First-principles data

At the r2SCAN + SOC level, BPS₄ (P222, orthorhombic) shows a valence-band spin-splitting energy of 0.00 meV and a spin splitting Δ_CB of 0.00 meV. At the r2SCAN+rVV10 level, KAuPuS₃ (Cmcm, orthorhombic) shows a shortest Au–S bond length of 2.37 Å, a shortest Pu–S bond length of 2.71 Å and a shortest K–S bond length of 3.19 Å.